| compound | space group | system | theory | remark | surface energy γ [J/m2] |
|---|---|---|---|---|---|
| (111) ThNi surface | Cmcm, No. 63 | spin-unpolarized | PBE | - | 1.08 |
| (011) SrAu2 surface | Imma, No. 74 | - | PBE | - | 0.51 |
| (411) Th3P4 surface | I-43d, No. 220 | - | r2SCAN | may be polar | 1.34 |
| (100) Cs3Cu5O4 surface | C2/m, No. 12 | - | r²SCAN+rVV10 | - | 0.26 |